First-principles data

Formula, System, Method, Remark, Result
"substrate-free ZrO2 film with a thickness of 8 cation layers, cut parallel to the (110) plane of the polar Pca21 crystal", "polar c axis, 3 O replaced with F (2 F per O) on each face of a 37 Å² surface cell", r2SCAN+rVV10, not checked against measurements; it may have no barrier to the lower form; only metastable, mean bond length of F bound to 1 cation (at the face with the higher vacuum level) 1.88 Å; mean Bader charge of F bound to 1 cation (at the face with the higher vacuum level) -0.64 e; mean bond length of F bound to 2 cations (at the face with the higher vacuum level) 2.17 Å; mean Bader charge of F bound to 2 cations (at the face with the higher vacuum level) -0.76 e; mean bond length of O bound to 3 cations (at the face with the higher vacuum level) 2.08 Å; mean Bader charge of O bound to 3 cations (at the face with the higher vacuum level) -1.30 e
"substrate-free Hf0.5Zr0.5O2 film with a thickness of 8 cation layers, cut parallel to the (011) plane of the polar Pca21 crystal", "polar axis [001], Hf planes alternating with Zr planes, O → 2 F substitution at a coverage of 3 per 37 Å² on each surface", r2SCAN+rVV10, not checked against measurements, mean bond length of F bound to 1 cation (at the polarization's positive face) 1.89 Å; mean Bader charge of F bound to 1 cation (at the polarization's positive face) -0.66 e; mean bond length of F bound to 2 cations (at the polarization's positive face) 2.17 Å; mean Bader charge of F bound to 2 cations (at the polarization's positive face) -0.77 e; mean bond length of F bound to 3 cations (at the polarization's positive face) 2.22 Å; mean Bader charge of F bound to 3 cations (at the polarization's positive face) -0.76 e
a free-standing (010) film of 6 cation layers cut from polar orthorhombic (Pca21) HfO2, "polar axis c, with 2 HF taken up on each face per 26 Å² cell", r2SCAN+rVV10, not checked against measurements, mean bond length of F bound to 1 cation (at the surface) 1.93 Å; mean Bader charge of F bound to 1 cation (at the surface) -0.71 e; mean bond length of O bound to 4 cations (at the surface) 2.16 Å; mean Bader charge of O bound to 4 cations (at the surface) -1.34 e; mean bond length of OH bound to 2 cations (at the surface) 2.13 Å; mean Bader charge of OH bound to 2 cations (at the surface) -0.65 e
a free-standing (101) film of 6 cation layers cut from rutile (P42/mnm) TiO2, "2×1 cell, with 2 × (O replaced by 2 F) on each face per 50 Å² cell", r2SCAN+rVV10, not checked against measurements, mean bond length of F bound to 1 cation (at the surface) 1.76 Å; mean Bader charge of F bound to 1 cation (at the surface) -0.61 e; mean bond length of F bound to 2 cations (at the surface) 1.99 Å; mean Bader charge of F bound to 2 cations (at the surface) -0.73 e; mean bond length of O bound to 2 cations (at the surface) 1.81 Å; mean Bader charge of O bound to 2 cations (at the surface) -1.04 e